{"compound": "HfO2", "space_group": "Pca21", "system": "Si on Hf's site next to a vacancy of O, charge -1, spin 1/2, on the O site with 3 Hf at a mean 2.10 Å, about C1 symmetry, nucleus: Hf with 7 O at 2.07 to 2.26 Å, 3.15 Å from the atom with the most spin", "method": "DD-PBE0 on HSE06 geometries", "remark": "the electron may be partly the host's own", "Voronoi atomic spin population ρ [electrons]": 0.048}